Calculated properties

orthorhombic perovskite calcium zirconate, (001) facet, thickness t = 8.3 Å; r2SCAN+rVV10; E_vac − E_VBM 6.1 eV
trigonal Al2 C2 Hf1 Zr3 (P3m1, No. 156), neutral Al self-interstitial, 32-atom supercell, referenced to the pure elements; PET-OMAD-S (machine-learned potential); formation energy -0.5 eV
triclinic Ga8 S2 Se5 Te1 (P1, No. 1), Br-on-S substitution (site 1 of 2), substitution level 1/4; r2SCAN+D3(BJ); a-axis length 3.789 angstrom; b 6.518 angstrom; c 16.64 angstrom; average distance from the dopant site to its 3 nearest neighbors 2.781 angstrom; relative change in volume per atom 1.334 %
rhombohedral ordered Ga0.75Al0.25N (R3m, No. 160), (11-20) facet, thickness t = 4.7 Å; SevenNet-l3i5 (machine-learned potential); E_surf 1.8 J m-2
trigonal In1 Sn2 Te3 (P-3m1, No. 164); DFT-r2SCAN; V/N 32 Å^3/atom
Mg5LaY2 (I4/mmm), (100) surface, 13.2 Å film; DFT-r2SCAN; mean nearest-neighbour (NN) spacing 3.195 angstrom; slab thickness between the outermost nuclei 10.88 angstrom; shortest interatomic distance d_min 3.101 angstrom
cubic Laves phase TiCo2, Pb-on-Ti substitution, substitution level 1/8; LAK; mean density of states in a window of roughly ±0.4 eV centred on EF 1.323 states/eV per atom
orthorhombic Br1 Cl2 I1 Pd1 Rb2 (Amm2, No. 38); LAK; E_f -1.6 eV/atom
BiTlF6 (R-3), Sn substituting for Bi, 1 in 4; DFT-PBEsol (remark: doubtful: it relaxed to a cell whose proportions differ from the given one's by over 8%); energy of substitution -0.1 eV
tetragonal As4 Be1 Mg1 Si2 (I-4, No. 82); DFT-PBEsol; Hill-averaged shear modulus GH 38.12 GPa; isotropic Young's modulus in the Voigt–Reuss–Hill (VRH) scheme 97.08 GPa; elastic stiffness constant C11 106.8 GPa; elastic stiffness constant C12 51.52 GPa; elastic stiffness constant C13 54.65 GPa; elastic stiffness constant C33 107.3 GPa
RuIrCo4 (Amm2), (010) surface, 5.2 Å film; DFT (LDA); mean density of states in a window of roughly ±0.2 eV centred on EF 1.524 states/eV per atom; near-EF spin polarization -23.44 %; largest on-site spin moment 1.747 μ_B
tetragonal Cr1 Ir1 Ti2 (P4/mmm, No. 123); DFT-r2SCAN; a-axis length 4.338 angstrom; c 3.022 angstrom